According to HSEsol, Na6H2Cl3F in Cm, no. 8 has a hole mass (harmonic mean over directions) of 2.191 m_e and an energy of mixing from Na3HF2 and Na3HCl2 in the P-3m1 structure of 30.68 meV/atom. At the TASK level, HfFe2Ge in Fm-3m, no. 225 shows a hole mass (harmonic mean over directions) of 0.280 m_e. According to r²SCAN, ordered Al0.75In0.25O in Amm2, no. 38 has a hole mass (harmonic mean over directions) of 0.979 m_e. At the MS0 level, ordered Ba0.5Sr0.5SnO2 in Pmm2, no. 25 shows a hole mass (harmonic mean over directions) of 1.550 m_e and an energy of mixing from SrSnO2 and BaSnO2 in the Pmmn structure of 14.00 meV/atom. At the DFT-LDA level, a nanosheet of ScSiSe3 in R-3, no. 148 (1-layer) shows a hole mass (harmonic mean over directions) of 0.296 m_e. According to DFT-LDA, Sc2AsPO6 in R3m, no. 160 has a hole mass (harmonic mean over directions) of 3.784 m_e, a shear modulus (Hill average) of 30.11 GPa, a Young's modulus (Hill average) of 81.99 GPa, an elastic constant C11 of 198.8 GPa, an elastic constant C12 of 129.3 GPa and an elastic constant C13 of 66.47 GPa. At the r²SCAN+D3(BJ) level, a nanosheet of tellurium trioxide in C2/m, no. 12 (3L) shows a hole mass (harmonic mean over directions) of 5.491 m_e. At the HSE level, FrKCl2 in R-3m, no. 166 (remark: doubtful) shows a hole mass (harmonic mean over directions) of 1.665 m_e. At the GGA-PBEsol level, Ti3Pt2NiGe3 in Imm2, no. 44 shows a hole mass (harmonic mean over directions) of 0.816 m_e, a shear modulus (Hill average) of 70.58 GPa, a Young's modulus (Hill average) of 185.2 GPa, a Poisson's ratio (Hill average) of 0.312, a longitudinal speed of sound in a polycrystal of 5.322 km/s and a transverse speed of sound in a polycrystal of 2.784 km/s. At the MS2 level, Cs4H2FBr in Pmmm, no. 47 (remark: doubtful) shows a hole mass (harmonic mean over directions) of 0.998 m_e. According to r²SCAN+D3(BJ)-ATM, Mg4VO5 in I4/m, no. 87 (remark: not the ground state; doubtful) has a hole mass (harmonic mean over directions) of 2.702 m_e. At the r²SCAN+rVV10 level, a sheet of TiSnPtSe6 in P312 (4 layers) shows a hole mass (harmonic mean over directions) of 0.328 m_e. According to GGA-PBEsol, Ni2Ge3O8 in C2/m, no. 12 (remark: doubtful) has a hole mass (harmonic mean over directions) of 2.003 m_e. According to DFT-LDA, KRb5Br6 in Cm, no. 8 has a hole mass (harmonic mean over directions) of 1.171 m_e and an energy of mixing from RbBr and KBr in the R3m structure of 0.920 meV/atom. At the mBEEF level, SrPb2Te2Se in C2 shows a hole mass (harmonic mean over directions) of 0.232 m_e. At the TM level, KRhTe2 in P-3m1, no. 164 shows a hole mass (harmonic mean over directions) of 0.608 m_e. According to mTASK, lithium sodium carbonate in P63/mmc, no. 194 (remark: doubtful) has a hole mass (harmonic mean over directions) of 1.933 m_e. At the rVV10 level, La2PbI2 in R-3m, no. 166 (remark: doubtful: the gap is so narrow that the bands may be inverted) shows a hole mass (harmonic mean over directions) of 0.587 m_e. According to GGA-PBEsol, Cd4SeS2Te in Cm has a hole mass (harmonic mean over directions) of 0.192 m_e and an energy of mixing from Cd4Se3Te and Cd4S3Te in the Cm structure of 1.433 meV/atom. According to HSE, ordered Hg0.75Zn0.25Se in I-42m, no. 121 has a hole mass (harmonic mean over directions) of 0.088 m_e. According to rVV10, Cu2SnCl6 in R3, no. 146 has a hole mass (harmonic mean over directions) of 3.232 m_e, a shear modulus (Hill average) of 8.48 GPa, a Young's modulus (Hill average) of 22.40 GPa, an elastic constant C11 of 43.70 GPa and an elastic constant C12 of 20.40 GPa. According to WC, ordered Mg0.5Zn0.25Cd0.25S0.25Se0.75 in Cm, no. 8 has a hole mass (harmonic mean over directions) of 0.411 m_e. According to MS1, ordered BeSn0.5Si0.5As2 in I-4, no. 82 has a hole mass (harmonic mean over directions) of 0.212 m_e. According to GGA-PBEsol, Rb2Ga2As2O in C2/m, no. 12 (remark: doubtful) has a hole mass (harmonic mean over directions) of 0.342 m_e. According to GGA-PBEsol, ThNiPb in F-43m (remark: doubtful: the gap is so narrow that the bands may be inverted) has a hole mass (harmonic mean over directions) of 0.292 m_e. According to mBJ, LiGaSeS in I212121, no. 24 has a hole mass (harmonic mean over directions) of 0.756 m_e and a median energy of the optical transitions of 7.165 eV. According to GGA-PBEsol, Ca3Nb2O8 in C2/m has a hole mass (harmonic mean over directions) of 2.391 m_e. At the GGA-PBEsol level, NaLiMnI2Br2 in C2, no. 5 shows a hole mass (harmonic mean over directions) of 2.410 m_e, a shear modulus (Hill average) of 4.36 GPa, a Young's modulus (Hill average) of 11.11 GPa, a highest zone-centre vibration of the computed cell of 331.8 cm⁻¹, a largest spin moment on one atom of 4.309 μB and a Poisson's ratio (Hill average) of 0.273. According to rVV10, a sheet of HfZr3Se8 in R-3m (2 layers) has a hole mass (harmonic mean over directions) of 0.183 m_e. According to rVV10, CaSb2O4 in C2/m, no. 12 has a hole mass (harmonic mean over directions) of 1.321 m_e. At the GGA-PBEsol level, BeCdGe2As4 in I-4 shows a hole mass (harmonic mean over directions) of 0.084 m_e, a shear modulus (Hill average) of 38.43 GPa, a Young's modulus (Hill average) of 97.01 GPa, a highest zone-centre vibration of the computed cell of 484.5 cm⁻¹, an energy of mixing from CdGeAs2 and BeGeAs2 in the I-42d structure of 32.31 meV/atom and a Poisson's ratio (Hill average) of 0.262. According to r²SCAN-L, a nanosheet of CaSn2Br6 in C2/m, no. 12 (1-layer) has a hole mass (harmonic mean over directions) of 1.993 m_e.